First-principles data

Cu vacancy in amorphous Cu50Ta50, site-averaged by RPBE on r2SCAN geometries (remark: not checked against measurements; a learned potential made the glass; only 2 sites gave a value; sites were chosen for an easy hop of the host's atom) -> barrier for a neighbouring Cu atom to hop in 0.59 eV